Computed values

Formula & Symmetry & Theory & Formation enthalpy [eV per atom] \\
\hline
Co4I3Br3Cl2 & P2 & r²SCAN+U+rVV10 & -0.57 \\